{"formula": "wurtzite AlN", "sg": "P63mc", "case": "Ga on Al's site next to Ge on Al's site, charge 0, spin 1/2, about Cs symmetry, nucleus: N with 4 Al at 1.88 to 1.89 Å, 4.8 Å from the atom with the most spin", "xc": "r2SCAN on HSE06 geometries", "remark": "this charge is never the stable one", "¹⁴N nuclear quadrupole coupling constant [MHz]": -0.15, "local spin population from Voronoi analysis [electrons]": 0.011}